According to optB86b-vdW, Y2LuAlO (P4/mmm) has a near-Fermi-level density of states (DOS, window half-width ≈ 0.2 eV) of 0.597 states/eV per atom.